The (100) surface plane of GaAl2N3 (space group I-4m2, #119) (film thickness 7.8 Å) was studied in hybrid DFT (HSE06), where its mean nearest-neighbour (NN) spacing equals 1.852 Å, its film thickness (nucleus to nucleus) equals 6.303 Å and its separation of the closest pair of atoms equals 1.778 Å.
A sheet of In3SeF7 (space group P3m1) (2 layers) was studied in HSE06+D3, where its theoretical VBM–CBM gap equals 3.93 eV.
Substitutional I on the Se site in Bi3SbSeTe5 (space group R3m, #160) (1/4 substitution) was studied in r2SCAN+D3(BJ), where its substitutional energy equals 0.39 eV.
Neutral B at an interstitial site in Ba3Mg4Au4 (space group Immm, #71) (simulation box of 33 atoms) was studied in optB88-vdW, where its density of electronic states g(E) within roughly 0.4 eV on either side of the Fermi level equals 0.538 states/eV per atom.
Sn5Ge8Si (space group Cm, #8) was studied in DFT (PBEsol), where its cell parameter a equals 7.319 Å, its lattice parameter b equals 4.223 Å and its c equals 24.33 Å.
A neutral Mg monovacancy in MgWPt2 (space group P4/mmm, #123) (simulation box of 32 atoms) was studied in DFT (r2SCAN), where its density of electronic states g(E) within roughly 0.4 eV on either side of the Fermi level equals 0.454 states/eV per atom.
Substitutional Ge on the Al site in AlVO4 (space group F-43m, #216) (x_Ge = 12.5%) was studied in DFT (PBEsol), where its total spin magnetic moment of the cell equals 1 μB and its maximum site-projected spin moment equals 0.154 μB.
The (110) surface plane of TaNb2W3 (space group P4/mmm, #123) (film thickness 4.5 Å) was studied in DFT (LDA), where its density of electronic states g(E) within roughly 0.2 eV on either side of the Fermi level equals 1.272 states/eV per atom.
Within GFN1-xTB (tight binding), Si4GeSn3 (space group P3m1) is found to have a compression modulus of 66 GPa.
TiCoGe (space group Pnma, #62) was studied in PBEsol+DMFT, where its maximum PM-phase persistent d-shell moment equals 0.184 μB, its maximum short-time (τ = 0) d-shell moment equals 1.618 μB and its effective mass enhancement equals 1.309.
Substitutional Se on the At site in K2LaO6At (space group Fm-3m, #225) (1/4 substitution) was studied in DFT (PBEsol), where its total spin magnetic moment of the cell equals 0.998 μB and its maximum site-projected spin moment equals 0.132 μB.
Within MVS, the (110) surface plane of WRu2Si (space group P4/mmm, #123) (film thickness 6.0 Å) is found to have a workfunction of 4.73 eV.
The (10-10) surface of ReO3 (space group P6/mmm) (15.4 Å film) was studied in vdW-DF-cx (remark: doubtful: it includes the strain energy of another functional's geometry), where its surface energy per unit area equals 1.24 J/m2.
A neutral Cd vacancy (site 2 of 3) in Cd3Ga2GeO8 (space group Cm) (28-atom cell, from the pure elements) was studied in DFT (r2SCAN) (remark: doubtful), where its energy of formation equals 4.15 eV.
Within DFT (PBEsol), the (110) surface plane of WAg (space group Cmme, #67) (film thickness 10.3 Å) is found to have a theoretical VBM–CBM gap of 0.00 eV.
Within hybrid DFT (HSE06), the (101) surface plane of PdS (space group P42/mmc, #131) (film thickness 9.1 Å) is found to have a valence band maximum below the vacuum level of 6.14 eV.
The (100) surface plane of Mn3Si (space group Pmmn, #59) (film thickness 10.2 Å) was studied in DFT (PBEsol) (remark: doubtful), where its mean nearest-neighbour (NN) spacing equals 2.402 Å, its film thickness (nucleus to nucleus) equals 8.479 Å and its separation of the closest pair of atoms equals 2.344 Å.
Within r2SCAN+D4, a neutral Bi monovacancy in BaCaBiBr (space group R-3m, #166) (32-atom simulation cell, with respect to the elemental phases) is found to have an energy of formation of 4.12 eV.
Within DFT (r2SCAN), a neutral Ge-on-C antisite defect in Ge3Si2C (space group P3m1, #156) (simulation box of 54 atoms) is found to have a density of electronic states g(E) within roughly 0.4 eV on either side of the Fermi level of 0.090 states/eV per atom.
The (101) surface plane of Ti2Rh4Ni2B (space group I4/mmm, #139) (film thickness 4.4 Å) was studied in DFT (r2SCAN), where its density of electronic states g(E) within roughly 0.2 eV on either side of the Fermi level equals 1.301 states/eV per atom.
The (110) surface plane of CdSe (space group P42/mnm, #136) (film thickness 7.9 Å) was studied in hybrid DFT (HSE06), where its mean nearest-neighbour (NN) spacing equals 2.595 Å, its film thickness (nucleus to nucleus) equals 5.613 Å and its separation of the closest pair of atoms equals 2.576 Å.
Si2AsNO (space group P21, #4) was studied in B3LYP, where its threshold energy for strong absorption (10 per micrometer) equals 4.317 eV, its reflectance at 589 nm equals 16.44 %, its refractive index at 589 nm equals 2.364, its extinction coefficient k at 589 nm equals 0.000, its refractive index at 193 nm equals 2.530 and its extinction coefficient k at 193 nm equals 1.451.
Hf8TeSeS2 (space group Imm2, #44) was studied in DFT (r2SCAN), where its mean atomic volume equals 20.8 Å^3/atom.
Within hybrid DFT (HSE06), a neutral Si-on-Ge antisite defect (site 2 of 2) in Sn5Ge2Si5 (space group P3m1, #156) (simulation box of 36 atoms) is found to have a density of electronic states g(E) within roughly 0.4 eV on either side of the Fermi level of 0.034 states/eV per atom.